Pr2Fe2Co3Cu2 (R-3m) / GGA-PBE / enthalpy of formation 0.0 eV atom⁻¹
rhombohedral hafnium tantalum niobium carbide (HfTa2Nb2C5) (R3m) / GGA-PBE / enthalpy of formation -0.7 eV atom⁻¹